{"compound": "tetragonal Sr2Ag4BiSb3", "space_group": "P-4m2", "method": "r2SCAN+rVV10", "volume [Å³/atom]": 26.2}
{"compound": "monoclinic Ca3ZnGe3", "space_group": "C2/m", "method": "r²SCAN", "volume [Å³/atom]": 22.8}